First-principles data

[r²SCAN] am-InGaZnO4, O atom (neighbours Zn at 1.91 Å (which has 4 O), Zn at 2.01 Å (5 O), In at 2.18 Å (5 O), In at 2.32 Å (6 O); 1.87 Å from the defect) at an O vacancy holding one H (charge +1; as H on metal; the missing O was bonded to 1 In, 1 Ga and 1 Zn; nearest metals In at 1.9 Å, Ga at 2.3 Å, Zn at 2.4 Å, In at 2.8 Å and In at 3.4 Å) (remark: such values missed their lab check; a learned potential made the glass): ¹⁷O QCC (C_Q) = 2.27 MHz, EFG tensor asymmetry = 0.41